bare, distorted (100) surface of cubic TaN, C atom (bonded to 3 H and C) of intact adsorbed EtOH, coverage 0.65 per nm² | r²SCAN ΔSCF on r²SCAN+rVV10 geometries (remark: not checked against measurements; the thin slab distorts; the surface is metastable, as it has a lower form; the slab is probably too thin, so it may be 0.4 eV off; the hole is probably overscreened in this small cell) | core-level C 1s binding-energy shift (relative to C bonded to 3 H and C in gaseous EtOH, after adding the adsorbate-free surface's work function) -0.97 eV | final-state (screening) part of the C 1s shift (relative to C bonded to 3 H and C in gaseous EtOH, after adding the adsorbate-free surface's work function) -1.99 eV